DFT results

1. Fe2CdF8 (I422): PBE+U maximum local spin moment 4.410 μB
2. ordered Si0.0625Ge0.9375 (P3m1), biaxially strained by -1% in the (0001) plane: Tersoff (force field) strain energy 2.673 meV per atom, average of the two in-plane principal stresses (tension taken as positive) -1.933 GPa
3. ordered Zn0.5Hg0.5S (P-4m2), +1.5% [100] uniaxial strain, lateral dimensions fixed: HSE06 hybrid DFT calculated direct gap E_g,dir 1.577 eV
4. SnInAgO4 (Pmc21): DFT (PBE) cell volume per atom 13.8 Å3/atom
5. Mo3W4N7 (P-6m2), biaxially strained by -2.4% in the (11-20) plane: r2SCAN meta-GGA strain component in the direction normal to (11-20) 1.777 %
6. ordered LaGa0.5Al0.5Se3 (P4/mmm): DFT (PBEsol) cell volume per atom 23.6 Å3/atom
7. GaCa2Ge (Amm2): PET-OMAD-S (machine-learned potential) cell volume per atom 24.7 Å3/atom
8. ordered GaSe0.75S0.25 (P3m1), ε_biax = +2% in the (0001) plane, all other strains zero: HSE06@PBE calculated direct gap E_g,dir 1.214 eV